DFT results

LiNb₈O₁₀ (space group I4₁/amd, No. 141) by DFT-r2SCAN => ρ 6.43 g cm⁻³, energy relative to competing phases 99 meV atom⁻¹, cohesive energy E_c 6.58 eV per atom, D(E_F) 0.40 per eV per atom
Ta2B (space group P42/mnm) by DFT-r2SCAN => ρ 13.80 g cm⁻³, energy relative to competing phases 260 meV atom⁻¹, cohesive energy E_c 7.73 eV per atom, D(E_F) 0.36 per eV per atom [experimental value: Ta2B (tetragonal, I4/mcm): density 15.21 g/cm³ (theoretical density)]
GeSiH₃ (space group C2/m, No. 12) by r²SCAN+rVV10 => ρ 2.37 g cm⁻³, energy relative to competing phases 67 meV atom⁻¹, cohesive energy E_c 3.11 eV per atom
MnInAsO₆ (space group P312, No. 149) by r²SCAN+U => ρ 6.01 g cm⁻³, energy relative to competing phases -31 meV atom⁻¹
Sn₇SiO₄ (space group P-4, No. 81) by DFT-r2SCAN => ρ 4.79 g cm⁻³, energy relative to competing phases 186 meV atom⁻¹, cohesive energy E_c 4.27 eV per atom, D(E_F) 0.01 per eV per atom
AgInSi2As4 (space group I-4) by DFT-r2SCAN => ρ 5.10 g cm⁻³, energy relative to competing phases 34 meV atom⁻¹, cohesive energy E_c 3.39 eV per atom
PdPtF₆ (space group R-3, No. 148) by DFT-r2SCAN => ρ 6.58 g cm⁻³, energy relative to competing phases -94 meV atom⁻¹, cohesive energy E_c 3.41 eV per atom
ZrSnN₂ (space group R3m, No. 160) by DFT-r2SCAN => ρ 5.97 g cm⁻³, energy relative to competing phases 299 meV atom⁻¹, cohesive energy E_c 5.39 eV per atom
Au2InAlTe4 (space group I-4) by DFT-r2SCAN => ρ 6.86 g cm⁻³, energy relative to competing phases 43 meV atom⁻¹, cohesive energy E_c 3.06 eV per atom
Na₃Ga₂V₃O₁₂ (space group C2/c, No. 15) by r²SCAN+U => ρ 3.82 g cm⁻³, energy relative to competing phases 3 meV atom⁻¹
Hf₄C₃N (space group R-3m, No. 166) by DFT-r2SCAN => ρ 12.89 g cm⁻³, energy relative to competing phases 8 meV atom⁻¹, cohesive energy E_c 7.98 eV per atom, D(E_F) 0.139 per eV per atom
AgCuNiO4 (space group P2/m) by DFT-r2SCAN => ρ 5.66 g cm⁻³, energy relative to competing phases 10 meV atom⁻¹, cohesive energy E_c 3.93 eV per atom